Calculated properties

Compound  Symmetry  Case  Functional  Result
Y2RhNiAl  Imm2  (100) surface, 8.2 Å film  HSE06  density of states within about 0.2 eV of the Fermi level 0.596 states/eV per atom
HfNbMn$_2$  Fm$\bar{3}$m  (110) surface plane, 6.5 Å film  PBEsol  density of states within about 0.2 eV of the Fermi level 1.055 states/eV per atom; spin polarisation near the Fermi level -40.29 %; largest spin moment on one atom 1.940 μB
Sc3P  Pnma  (010) surface, 8.3 Å film  HSE06  density of states within about 0.2 eV of the Fermi level 0.719 states/eV per atom
VRh  Cmmm  (100) surface plane, 11.5 Å film  HISS  density of states within about 0.2 eV of the Fermi level 0.512 states/eV per atom
Ra$_2$AuO$_3$  -  thin film exposing the (001) face, about 13 Å thick (on the ordered crystal's own axes), with Ca for the outermost Ra  PBEsol  density of states within about 0.2 eV of the Fermi level 0.071 states/eV per atom
Y$_2$Co$_3$Ge  P6$_3$/mmc  (10$\bar{1}$0) surface plane, 9.0 Å film  HSE06  density of states within about 0.2 eV of the Fermi level 0.305 states/eV per atom; spin polarisation near the Fermi level 25.48 %; largest spin moment on one atom 1.963 μB
Sc$_4$PS$_4$  I4/m  (110) surface plane, 5.8 Å film  PBEsol  density of states within about 0.2 eV of the Fermi level 0.585 states/eV per atom
Mo2VS3Se3  Cm  sheet, 2 layers  rev-vdW-DF2  density of states within about 0.2 eV of the Fermi level 0.479 states/eV per atom
La$_3$Zn$_2$  I4/mmm  (101) surface plane, 3.7 Å film  LDA  density of states within about 0.2 eV of the Fermi level 1.595 states/eV per atom
Rh$_8$Ni  I4/mmm  (001) surface plane, 5.6 Å film  r2SCAN  density of states within about 0.2 eV of the Fermi level 1.628 states/eV per atom
D03 Ta$_3$W  Fm$\bar{3}$m  -  r2SCAN  density of states within about 0.2 eV of the Fermi level 1.001 states/eV per atom; mean Fermi velocity 6.381 10⁵ m/s
orthorhombic molybdenum monoboride  -  (100) surface plane, 6.3 Å film  HSE06  density of states within about 0.2 eV of the Fermi level 0.358 states/eV per atom